Calculated properties

formula; functional; remark; Ea from the adsorbed reactant [eV]; ETS relative to the gas-phase reactant [eV]
H transfer from adsorbed cyclo[CH2CH2CH2CH2CHCH] to the Si-terminated tetragonal WSi2(112) surface to form adsorbed cyclo[CH2CH2CH2CHCHCH]; rev-vdW-DF2; this method missed its lab check; 0.64; -0.73